Calculated properties

Formula; Symmetry; System; Functional; Remark; Result
RuAl; Pm-3m; dissolved Zn, rich limits set by the pure elements or spontaneous vacancies, ignoring other compounds; optB86b-vdW on r2SCAN geometries; "the same calculation in r2SCAN missed its lab check; this route is in doubt"; "equilibrium Ea for Ru-vacancy-assisted diffusion from the ground-state site, Ru-rich 3.84 eV; Ru-rich equilibrium activation enthalpy of diffusion via V_Al, with its most stable site as the zero of energy 5.34 eV; Al-rich equilibrium activation enthalpy of diffusion via V_Ru, with its most stable site as the zero of energy 2.54 eV; equilibrium Ea for Al-vacancy-assisted diffusion from the ground-state site, Al-rich 9.07 eV"
RuTi; Pm-3m, #221; Mo impurity, rich limits from the elemental reference phases or the onset of spontaneous vacancy formation, neglecting secondary compound phases; optB86b-vdW on r2SCAN geometries; "the same calculation in r2SCAN missed its lab check; this route is in doubt"; "equilibrium Ea for Ru-vacancy-assisted diffusion from the ground-state site, Ru-rich 7.24 eV; Ti-rich equilibrium activation enthalpy of diffusion via V_Ru, with its most stable site as the zero of energy 5.32 eV"